the O2 interstitial in amorphous Ga2O3 (cavity-adjacent position occupied in the 0 charge state by spin-triplet O2, both O atoms uncoordinated by metal) was studied in r2SCAN (remark: a learned potential made the glass; not checked against measurements, and a related check on crystals missed; one site in one model; in a larger cell the conduction band may take its electrons), where its transition level ε(0/-1) measured down from the CBM equals 0.08 eV and its transition level ε(-1/-2) measured down from the CBM equals 1.72 eV.
a substrate-free HfO2 film with a thickness of 6 cation layers, cut parallel to the (100) plane of the polar Pca21 crystal (top and bottom surfaces each with 1 adsorbed H2O per 25 Å² cell, polar direction c) was studied in HSE06 on r²SCAN+rVV10 geometries (remark: not checked against measurements; sensitive to the arrangement of H; the k-mesh can miss a band edge), where its mean ionization potential (IP) of the top and bottom surfaces equals 7.84 eV, its depth of the conduction band minimum below the vacuum level, averaged over both faces equals 1.80 eV and its theoretical E_gap (counting any surface states) equals 6.0 eV.
gaseous ZrCl2Br2 (name: dibromodichlorozirconium) was studied in ωB97X-D3(BJ), where its centre-to-ligand Zr–Cl distance equals 2.309 Å, its centre-to-ligand Zr–Br distance equals 2.455 Å, its Br–Zr–Br interatomic angle equals 109 deg, its smallest angle between Zr–Br and Zr–Cl bonds at the same Zr atom equals 109 deg, its maximum bond angle θ(Br-Zr-Cl) equals 110 deg and its Cl–Zr–Cl interatomic angle equals 109 deg.
An inhibitor layer of butylphosphonic acid (bound by BuPO3H2 + OH* → PC4H10O3* + H2O) on OH-covered Cu2O(100) (5.6 bridging OH per nm²), a model for native Cu oxide (1.43 nm² surface unit cell) was studied in optB88-vdW//r²SCAN+rVV10 (remark: r2SCAN+rVV10 missed its lab check on layers' densities and losses), where its saturated surface coverage, with filling stopped when sites run out or the energy gain per further molecule is more than 1.0 eV below that of the first equals 5.6 molecules per nm².
Within RPBE//PBE0-D3(BJ), the gas-phase reaction Al(acac)Cl2 → Al(CH3C(O)CHC(CH2)O)Cl2 + H (acac: acetylacetonate) (remark: not checked against measurements) is found to have a ΔrH(298 K) of 360.0 kJ/mol.
Within RPBE//r²SCAN+rVV10, Br-adsorbed Mo(110) (θ = 4.8 Br/nm², initially adsorbate-free surface) (surface unit cell of 0.84 nm²) (remark: r2SCAN+rVV10 missed its lab check on level shifts) is found to have a work function (WF) of 4.20 eV and a Δφ vs. the unmodified surface of -0.18 eV.
Within rev-vdW-DF2, the reaction cyclo[CH(SiH)CHCHCHCH]* → (Cp)* + SiH* on Ni-terminated δ-Ni2Si(100) (axes b < a < c) (remark: not checked against measurements) is found to have a reaction energy with each species adsorbed separately of 0.18 eV.
H3PO4-assisted hydrolysis of the Si–N bond in the silicon nitride cluster model Si(NHSiH3)2F-NHSiH3 in aqueous solution (3 additional explicit water molecules, 1 M etchant, associative mechanism) was studied in r²SCAN-D4/SMD//B3LYP-D4 (remark: this method missed its lab check), where its Gibbs free energy of the reactant complex relative to the separated reactants at 25 °C equals 20.7 kJ/mol, its relative free energy ΔG of the adduct IM1 at 25 °C (separated reactants taken as zero) equals 26.7 kJ/mol, its Gibbs energy ΔG at 25 °C of transition state 2 (2 hydrogen transfers) referenced to infinitely separated reactants equals 27.3 kJ/mol, its Gibbs free energy of the second intermediate (adduct) relative to the separated reactants at 25 °C equals 6.1 kJ/mol, its free energy of the third activated complex (H transfer) relative to the sum of the individual reactant free energies at 25 °C equals 25.0 kJ/mol and its relative Gibbs energy of intermediate 3 (adduct, 25 °C, separated reactants = 0) equals 7.5 kJ/mol.
Within r2SCAN, AlB2-type TaB2 [P6/mmm] (remark: not checked against measurements) is found to have a contribution of open sheets to the total Fermi surface area of 71 % and a closed electron pocket share of the Fermi surface area of 29 %.
interstitial H at the coincidence interface of Si-terminated CoSi2(111) with Ru(0001) (one solute atom per 0.86 nm², matched at 7:13 surface cells, rotated by 5.2°, Ru strained by 2% and 2%) was studied in RPBE (remark: not checked against measurements; an idealized interface, with no sites tried inside the Ru), where its energy of the solute at its most stable segregation site minus that at an interstitial site in bulk CoSi2 equals -0.85 eV.
The reaction In(OCH3)3* + 3 H* (on O) → In vacancy holding 3 H + In(OCH3)3(g) at a top In atom (originally bonded to 5 O) on clean (111) surface of bixbyite In2O3 (surface unit cell of 1.78 nm²) was studied in HSE06-D3(BJ)//r²SCAN+rVV10 (remark: not checked against measurements; a state may be metastable), where its desorption energy (E_des) of the etch product equals 4.76 eV.
Within r²SCAN-D4/SMD//B3LYP-D4, the aqueous cleavage of the Si-N bond of Si(NH2)3-NHSiH3 (a cluster model of silicon nitride) by HCl (3 further explicit waters, etchant at 1 mol/L, its parts already together, associative path) (remark: this method missed its lab check; the change with temperature is unreliable; probably overstates the barrier, as another protonated group would leave first; ωB97M-V's Si-N barriers are far below those from measured etch rates) is found to have a log10 of the Eyring rate constant per bond (s⁻¹) at 80 °C and 1 M preassociated etchant of -7.7.
Within PBE0-D3(BJ), the gas-phase reaction Hf(OH)(OMe)3 → Hf(OMe)3 + OH is found to have a Hf-L bond length in the reactant (L = leaving ligand, bound through O) of 1.934 Å, a Σ(Wiberg-Mayer bond orders) to the leaving ligand of 0.96, a relaxed stretching force constant of the bond being broken of 250 N/m, a QTAIM charge of the leaving ligand in the reactant of -0.69 e and an electronic dissociation energy with fragments kept at their geometries in the reactant of 551 kJ/mol.
Within ωB97M-V//r²SCAN+rVV10, the reaction Ge2H6(g) → Ge2H5* + H* (dissociative adsorption) at the two atoms of one dimer (bare Ge and bare Ge) on otherwise H-terminated Si(001)-(2×1) (surface cell area 2.36 nm²) (remark: r2SCAN+rVV10 missed its lab check on barriers) is found to have an activation energy with respect to the adsorbed reactant of 0.73 eV, a saddle-point energy relative to the separated reactants of 0.10 eV, a reverse barrier height Eb,rev of 2.39 eV and an overall barrier height, largest energy difference between any state and a later, higher one of 0.73 eV.
Within HSE06, Ge_Al in α-Al2O3 (charge -2, spin 1/2, about C3 symmetry, nucleus: O with 3 Al at 1.80 to 1.88 Å and 1 Ge at 2.05 Å, 2.05 Å from the atom with the most spin, mean of 3 alike) (remark: this charge is never the stable one) is found to have a ¹⁷O Fermi contact term of 8.92 MHz, an electron–nuclear dipolar coupling constant T for ¹⁷O (A∥ = A_iso + 2T) of -3.50 MHz, a quadrupolar coupling constant χ of oxygen-17 of -2.45 MHz, an EFG asymmetry parameter η of 0.84, a net unpaired spin inside the atomic Voronoi polyhedron of 0.023 electrons and a spin-up minus spin-down s occupation in the atom's PAW sphere of -0.001 electrons.
Within scalar-relativistic r²SCAN, a neutral F atom interacting with a neutral Ge atom in vacuum (lowest state found, E(AB) − E(A) − E(B)) (remark: not checked against measurements) is found to have an interatomic potential at 1 Å of 36.22 eV, an interatomic potential at 1.1 Å of 17.94 eV, an interatomic potential at 1.2 Å of 7.280 eV, an interatomic potential at 1.3 Å of 1.162 eV, an interatomic potential at 1.4 Å of -2.266 eV and an interatomic potential at 1.5 Å of -4.103 eV.
An O atom (bonded to 4 In; 3.37 Å from the defect) at an O vacancy (charge 0; the missing O was bonded to 2 In and 1 Zn; nearest metals In at 1.7 Å, In at 1.9 Å, Zn at 2.1 Å, In at 3.4 Å and In at 3.5 Å) in amorphous 10:1:1 indium-gallium-zinc oxide was studied in HSE06 on r²SCAN geometries (remark: such values missed their lab check; a learned potential made the glass; it may ionize in a larger cell), where its ¹⁷O QCC (C_Q) equals 2.25 MHz.
Within rev-vdW-DF2, MoNI2* dissociation to MoI2* and N* on β-Mo2N(001) (Mo/N termination) (remark: this method missed its lab check; only an estimate, as no saddle converged) is found to have an Ea from the adsorbed reactant of 1.19 eV.
Within HSE06 at r²SCAN's lattice, Sc on Al's site next to interstitial H in wurtzite AlN [P63mc] (charge +1, Cs symmetry, local vibrational mode: the highest of 3, mainly a stretch of N-H) is found to have a harmonic wavenumber of 3305 cm⁻¹.
The reaction Ti(acac)3* + Hacac(g) → Ti(acac)4* + H* (on O) at a top Ti atom (originally bonded to 5 O) on bare anatase TiO2(101) (surface unit cell of 1.55 nm²) was studied in r²SCAN+rVV10 (remark: not checked against measurements; a state may be metastable; crowded by its periodic images), where its ΔE_uptake of the ligand equals -1.00 eV.
I⁺ elimination from BFI⁺ in vacuum to yield BF was studied in ωB97M-V//ωB97X-D3(BJ) (remark: not checked against measurements), where its reaction energy for dissociation at 0 K equals 4.08 eV.
An inhibitor layer of (3-aminopropyl)triethoxysilane (bound by APTES → SiC7H18NO2* + C2H5O*) on bare W(110) slab (1.48 nm² supercell, coverage of 0.7 molecules/nm²) was studied in r²SCAN+rVV10, where its mean N-W bond length to the surface equals 2.29 Å, its mean Si-W bond length to the surface equals 2.46 Å, its mean O-W bond length to the surface equals 2.24 Å, its mean Bader charge summed over the atoms of a molecule's largest adsorbed fragment equals -0.44 e and its difference in cell dipole moment, inhibited minus uninhibited surface (positive if its positive end points outward) equals 1.54 e Å.
Within HSE06 on r²SCAN geometries, substitutional S on the As site at the As core of the undissociated 60° dislocation in GaAs [#216] (Burgers vector 1/2⟨110⟩, line along ⟨110⟩, glide plane (111), core structure: glide set, with a 5/7 ring and a single period, one defect per 16.0 Å of line) (remark: the same calculation in r2SCAN missed its lab check in Si; includes the potential of a charged line, which depends on the cell) is found to have a segregation energy to the dislocation with EF at VBM + 0.17 eV, sign chosen so that positive means attraction of 0.61 eV and a segregation energy to the dislocation with EF at VBM + 1.08 eV, sign chosen so that positive means attraction of 0.81 eV.
Within r²SCAN+rVV10, layered hexagonal (held flat) GaN with Y on 8.33% of the cation sites (clamped to the wurtzite phase's (0001) plane at -1% biaxial strain, one quasi-random Ga44Y4N48 cell) (remark: not checked against measurements) is found to have a unit-cell edge length a of 3.199 Å and a lattice constant c of 5.284 Å.
Within r2SCAN, O_i in sellaite (MgF2) is found to have a Q_Bader(O), q = +2 of 0.28 e, a Q_Bader(O), q = +1 of -0.01 e, a Q_Bader(O), q = 0 of -0.63 e and a Q_Bader(O), q = -1 of -1.00 e.
Within r2SCAN, an O atom (bonded to 1 In and 2 Ga; 2.66 Å from the defect) at an O vacancy holding one H (charge -1; as H on metal; the missing O was bonded to 2 Ga and 1 Zn; nearest metals Ga at 2.0 Å, Ga at 2.2 Å, In at 2.6 Å, Zn at 2.6 Å and Ga at 3.3 Å) in low-density a-InGaZnO4 model with ρ = 5.24 g·cm⁻³ (remark: not checked against measurements; a learned potential made the glass; it may ionize in a larger cell; metals trap two of the electrons, and in HSE06 such forms are almost never as stable as charge +1; without the cell's charged background, about 0.2 eV higher per unit of positive charge; with the core hole its sign may differ) is found to have an O 1s BE shift (initial state only) vs. mean O BE of the defect-free film of 0.24 eV and an O 1s binding energy shift in the initial-state approximation, relative to the same atom without the defect of -0.04 eV.
Within r²SCAN on r²SCAN+rVV10 geometries, intact adsorbed AlMe2Cl on bare Si(100), with buckled dimers (p(2×2)) (coverage 0.85 per nm²) (remark: partly dissociated, with a bond stretched by over 18%; at best metastable, as a reacted form is lower) is found to have an adsorption-induced vacuum level shift ΔE_vac (relative to the surface without adsorbate) of -0.12 eV.
Cu single atom on free-standing 1L 1T-PtSe2 with one V_Pt (at its adsorption site for approach from above, sheet supercell of 47 atoms) was studied in HSE06+rVV10 on r²SCAN+rVV10 geometries (remark: the spin state depends on the k-mesh), where its energy of the highest occupied state referenced to the atom-side vacuum level equals -5.04 eV and its lowest unoccupied eigenvalue aligned to the electrostatic vacuum potential on the atom's side equals -4.48 eV.
The reaction Hf(NMe2)4 → Hf(NMe2)3* + NMe2* (Hf(NMe2)4 = tetrakis(dimethylamido)hafnium) at a full inhibitor layer of 3-hexyne (bound by hexyne → C6H9* + ½ H2; 3.2 per nm²) on bare Ru(0001) (1.57 nm² cell) was studied in rev-vdW-DF2//r²SCAN+rVV10 (remark: not checked against measurements; from a constrained structure, not a true saddle), where its ETS − E(separated reactants) equals 2.90 eV, its energy barrier with respect to the adsorbed state equals 3.65 eV and its transition-state destabilization by the inhibitor (positive if raised), inhibited minus uninhibited surface at their respective best sites equals 5.46 eV.
one Ge atom filling a single Mo vacancy 3.1 Å beneath the Si-terminated (112) facet of tetragonal-phase MoSi2 was studied in r²SCAN+rVV10 on rescaled rev-vdW-DF2 geometries (remark: the same calculation in rev-vdW-DF2 missed its lab check on pure metals), where its substitutional energy of Ge at the Mo site (μ_Ge and μ_Mo from the pure solids) equals 4.39 eV and its segregation energy relative to the equivalent site 5.0 Å below the surface (negative if this site is favored) equals -0.67 eV.
Within PBE0-D3(BJ)//ωB97X-D3(BJ), the gas-phase dissociation CoCp(CO)(NH3) → CoCp(NH3) + CO (remark: not checked against measurements; a ground state's spin is unsure) is found to have a bond dissociation energy D_0 of 1.31 eV.
Within r2SCAN, an O atom (bonded to 3 In and 1 Zn at 2.00 to 2.33 Å) in amorphous 3:1:2 indium-gallium-zinc oxide (defect-free quenched configuration #1) (remark: such values missed their lab check; a learned potential made the glass; the sign means little, as η is near 1) is found to have a ¹⁷O QCC (C_Q) of -2.58 MHz and an EFG asymmetry parameter η of 0.90.